{"formula": "fluorine-on-oxygen substitutional defect in InGaZnO4 (amorphous)", "case": "at an O site originally bonded to Zn at 1.96 Å, In at 2.03 Å, In at 2.08 Å", "xc": "DD-PBE0", "remark": "a learned potential made the glass; not checked against measurements; one site in one model; one of its charges may have a lower form; the ion has left its site, so it's more like an interstitial near a neutral vacancy; includes a lasting rearrangement of the glass", "E_CBM - E(+/−) [eV]": 0.27}